[DFT (LDA)] rhombohedral ordered Sn0.2Ge0.8S0.2Te0.8 (R3m) (remark: doubtful: it includes the strain energy of another functional's geometry): formation energy = -0.12 eV per atom